Within r2SCAN+rVV10, the reaction N-SiH(NMe2)2* + NH2 → N-SiH(NH2)(NMe2)* + NMe2 (ligand's substitution by a radical; following N-H* + SiH(NMe2)3 → N-SiH(NMe2)2* + HNMe2; the grafted Si is bonded to one NH of the surface) on beta-Si3N4 (0001) surface, 6.0 NH2/nm² + 6.0 NH/nm² (A = 1.50 nm² per surface cell) is found to have a zero-point correction to the transition-state energy (relative to the separated reactants) of 0.13 eV and a zero-point correction to the reaction energy (from the separated reactants to the separated products) of 0.05 eV. Within r2SCAN+rVV10, the reaction Mg-O + NH3 → Mg-NH2 + H-O of one molecule with one Mg-O bond in amorphous CaMgSi2O6 (at one 2.01 Å bond picked for a low transition state, with the attacked Mg bonded to 4 O, and the leaving O to 1 Si, 2 Mg and 1 Ca at angles of 87°, 113° and 126° to the bond) (remark: a learned potential made the glass; other bonds change too; rough, as the saddle's unstable mode wasn't resolved) is found to have a zero-point correction to the transition-state energy (relative to the free gas and the empty glass) of 0.06 eV. The etch step (*Ge)GeF3 + Br(g) → *Ge• + GeBrF3(g) (Br• breaking the last Ge-Ge back bond; once the site has reacted with 2 F2) on Ge(110), with one F on each top Ge atom (1.36 nm² cell) was studied in r2SCAN+rVV10 (remark: without the halogen atom's spin-orbit coupling), where its zero-point correction to the transition-state energy (relative to the separated reactants) equals -0.01 eV and its zero-point correction to the adsorption energy before reaction equals 0 eV.